DFT results

Calculations on YRhGaSb3 in P4/nmm with r2SCAN+rVV10 yield a D_calc of 7.29 g cm⁻³, an energy above the convex hull of competing phases of 217 meV per atom, an energy of cohesion of 4.16 eV per atom and a N(E_F) of 0.38 per eV per atom.